Simulation summary

Q: What does r2SCAN+rVV10 give for Cr2 Ru1 S5 (space group C2/c, monoclinic)?
A: The volume is 16.1 Å³ per atom.

Task: estimate the HSE06 result for Fe1 La2 Mo1 O6 (space group P2<sub>1</sub>/c, monoclinic).
Answer: volume 12.7 Å³ per atom